Simulation summary

## Gd3Mg2AlSi2O12 (#142)
HSE06 hybrid DFT results
theoretical energy band gap: 5.26 eV